When the reaction OH* + Hacac → acac* + H2O (Hacac = acetylacetone (enol)) on methyl-functionalized amorphous SiO$_2$ (model of SiOCH) with 2.8 Si-CH$_3$/nm² and 1.4 OH/nm² (1.45 nm² cell, gas at 10 Pa) is calculated with transition-state theory on rev-vdW-DF2//r²SCAN+rVV10 (remark: this method missed its lab check on sticking probabilities; a higher saddle may lie on the way; a lower path may exist; one patch of a glass that a learned potential made; the slab may have a lower form), the log10 of the net rate per site in s⁻¹ at 150 °C, ignoring competing reactions is -9.2, the log10 of the net rate per site in s⁻¹ at 250 °C, ignoring competing reactions is -7.7, the log10 of the net rate per site in s⁻¹ at 350 °C, ignoring competing reactions is -6.7 and the log10 of the net rate per site in s⁻¹ at 450 °C, ignoring competing reactions is -5.9. We ran transition-state theory on HSE06-D3(BJ)//r²SCAN+rVV10 on the reaction pyrrole → NC4H4* + H* (by N-H scission, opening one of the surface's Si-N bonds) on amorphous Si$_3$N$_4$ surface with 4.3 NH$_2$ nm⁻² and 4.3 NH nm⁻² (1.16 nm² cell, gas at 10 Pa) (remark: r2SCAN+rVV10 missed its lab check on sticking probabilities; a lower path may exist; its edge-sharing tetrahedra may be unusually reactive; one patch of a glass that a learned potential made; the product can fall back, so it assumes a further step that takes 1 s; the slab has a lower form) and found that its log10 of the net rate per site in s⁻¹ at 150 °C, ignoring competing reactions is -7.6, its log10 of the net rate per site in s⁻¹ at 250 °C, ignoring competing reactions is -6.9, its log10 of the net rate per site in s⁻¹ at 350 °C, ignoring competing reactions is -7.8 and its log10 of the net rate per site in s⁻¹ at 450 °C, ignoring competing reactions is -8.5.